First-principles data

Calculations on the reaction O-H* + O-GeBr3* → (O)2GeBr2* + HBr (later ligand exchange; following O-H* + GeBr4 → O-GeBr3* + HBr; the grafted Ge is bonded to one O of the surface) on a-SiO2 slab with a surface OH concentration of 4.1 per nm² (1.45 nm² supercell) with transition-state theory on rev-vdW-DF2//r2SCAN+rVV10 (remark: r2SCAN+rVV10 missed its lab check on barriers; one patch of a glass that a learned potential made) yield a log10 of the rate constant of crossing the barrier in s⁻¹ (100 °C) of -1.7, a log10 of the rate constant of crossing the barrier in s⁻¹ (200 °C) of 1.2, a log10 of the rate constant of crossing the barrier in s⁻¹ (300 °C) of 3.0 and a log10 of the rate constant of crossing the barrier in s⁻¹ (400 °C) of 4.3.

Calculations on the polar Pca2₁ phase of Hf0.5Zr0.5O2 with 12.5 cat.% Sc and compensating vacancies on 3.12% of O sites (film orientation (001), biaxial strain 0%, one Hf14Zr14Sc4O62 SQS, switching path: uniform, via Pbcm, oxygen through the cation planes) with HSE06 on r2SCAN+rVV10 geometries yield a theoretical band gap (at the transition state) of 4.67 eV.

With DD-PBE0 on HSE06 geometries, we obtain for Mg_B in cubic boron nitride (charge 0, spin 1/2, about C3v symmetry, nucleus: B with 4 N at 1.53 to 1.57 Å, 1.53 Å from the atom with the most spin, mean of 3 alike) an isotropic ¹¹B hyperfine coupling a of -17.0 MHz, an axial ¹¹B hyperfine coupling b (A∥ = a + 2b) of 1.57 MHz, a quadrupole coupling eQVzz/h of ¹¹B of 0.40 MHz and a net spin on the atom (in its Voronoi cell) of -0.005 electrons.

Calculations on the gas-phase oxidative addition Rh(EtCp)(CO) + HF → RhH(EtCp)F(CO) with transition-state theory with Eckart tunneling on ωB97M-V//ωB97X-D3(BJ) (remark: this method missed its lab check on rates; may be far slower at low pressure) yield a log10 of the reaction probability per collision (100 °C, high-pressure limit) of -6.0, a log10 of the reaction probability per collision (200 °C, high-pressure limit) of -5.7, a log10 of the reaction probability per collision (300 °C, high-pressure limit) of -5.5 and a log10 of the reaction probability per collision (400 °C, high-pressure limit) of -5.3.